MoP2 (C2/m) | GGA-PBEsol | e-ph-limited resistivity at 300 K, minimised over current direction: 21.86 μΩ·cm | maximum-to-minimum directional resistivity ratio: 4.85 | electron-phonon resistivity at 77 K in the Ziman approximation: 3.47 μΩ·cm | phonon-limited temperature coefficient of resistivity α (300 K): 0.41 % per K | Drude relaxation time at 300 K: 16.7 fs | DFT-PBEsol intraband plasma frequency: 2.58 eV
Os₂LaBaN₄ (P4/mmm) | GGA-PBEsol | e-ph-limited resistivity at 300 K, minimised over current direction: 6.65 μΩ·cm | maximum-to-minimum directional resistivity ratio: 5.62 | electron-phonon resistivity at 77 K in the Ziman approximation: 1.13 μΩ·cm | phonon-limited temperature coefficient of resistivity α (300 K): 0.435 % per K | Drude relaxation time at 300 K: 15.3 fs | DFT-PBEsol intraband plasma frequency: 5.90 eV
PtLi₃H₃ (P4/mmm) | r²SCAN | e-ph-limited resistivity at 300 K, minimised over current direction: 5.83 μΩ·cm | maximum-to-minimum directional resistivity ratio: 78.35 | phonon-limited resistivity at 77 K from the Ziman formula (r2SCAN): 1.11 μΩ·cm | temperature coefficient of resistivity (TCR) due to electron-phonon scattering at 300 K, calculated with r2SCAN: 0.49 % per K | Drude mean free time of electrons at 300 K from the r2SCAN functional: 44.5 fs | r2SCAN plasma frequency: 3.56 eV
Sn4As3 (R-3m) | r²SCAN | e-ph-limited resistivity at 300 K, minimised over current direction: 20.02 μΩ·cm
Nb3Re (Fm-3m) | GGA-PBEsol | e-ph-limited resistivity at 300 K, minimised over current direction: 5.55 μΩ·cm | maximum-to-minimum directional resistivity ratio: 1.00 | electron-phonon resistivity at 77 K in the Ziman approximation: 0.69 μΩ·cm | phonon-limited temperature coefficient of resistivity α (300 K): 0.37 % per K | Drude relaxation time at 300 K: 13.8 fs | DFT-PBEsol intraband plasma frequency: 8.00 eV
Pt₂AcSrSb₂ (P3̄m1) | r²SCAN | e-ph-limited resistivity at 300 K, minimised over current direction: 16.61 μΩ·cm | maximum-to-minimum directional resistivity ratio: 83.38 | phonon-limited resistivity at 77 K from the Ziman formula (r2SCAN): 5.18 μΩ·cm | temperature coefficient of resistivity (TCR) due to electron-phonon scattering at 300 K, calculated with r2SCAN: 0.345 % per K | Drude mean free time of electrons at 300 K from the r2SCAN functional: 16.0 fs | r2SCAN plasma frequency: 3.52 eV
GaCaN (P4/nmm) | GGA-PBEsol | e-ph-limited resistivity at 300 K, minimised over current direction: 9.71 μΩ·cm | maximum-to-minimum directional resistivity ratio: 6.40 | electron-phonon resistivity at 77 K in the Ziman approximation: 2.14 μΩ·cm | phonon-limited temperature coefficient of resistivity α (300 K): 0.38 % per K | Drude relaxation time at 300 K: 20.8 fs | DFT-PBEsol intraband plasma frequency: 4.18 eV
MoSi2-type Ti2Pd (I4/mmm) | GGA-PBEsol | e-ph-limited resistivity at 300 K, minimised over current direction: 13.92 μΩ·cm | maximum-to-minimum directional resistivity ratio: 1.30 | electron-phonon resistivity at 77 K in the Ziman approximation: 2.31 μΩ·cm | phonon-limited temperature coefficient of resistivity α (300 K): 0.37 % per K | Drude relaxation time at 300 K: 15.6 fs | DFT-PBEsol intraband plasma frequency: 4.56 eV
Al₃NiLi₂ (P3̄m1) | GGA-PBEsol | e-ph-limited resistivity at 300 K, minimised over current direction: 7.76 μΩ·cm | maximum-to-minimum directional resistivity ratio: 1.17 | resistivity of a square wire of width 8 nm at 300 K: 26.0 μΩ·cm | density × phonon-limited electrical resistivity at 300 K: 26.7 μΩ cm g/cm³
Sc₂BC₂ (I4/mmm) | GGA-PBEsol | e-ph-limited resistivity at 300 K, minimised over current direction: 10.92 μΩ·cm | maximum-to-minimum directional resistivity ratio: 2.38 | electron-phonon resistivity at 77 K in the Ziman approximation: 0.83 μΩ·cm | phonon-limited temperature coefficient of resistivity α (300 K): 0.49 % per K | Drude relaxation time at 300 K: 17.2 fs | DFT-PBEsol intraband plasma frequency: 4.00 eV
ReMo₂Ta₅ (P4mm) | GGA-PBEsol | e-ph-limited resistivity at 300 K, minimised over current direction: 6.78 μΩ·cm | maximum-to-minimum directional resistivity ratio: 2.23 | resistivity of a square wire of width 8 nm at 300 K: 15.0 μΩ·cm
CuPt-type AgPt | GGA-PBEsol | e-ph-limited resistivity at 300 K, minimised over current direction: 3.70 μΩ·cm | maximum-to-minimum directional resistivity ratio: 1.00 | electron-phonon resistivity at 77 K in the Ziman approximation: 0.67 μΩ·cm | phonon-limited temperature coefficient of resistivity α (300 K): 0.35 % per K | Drude relaxation time at 300 K: 27.2 fs | DFT-PBEsol intraband plasma frequency: 6.98 eV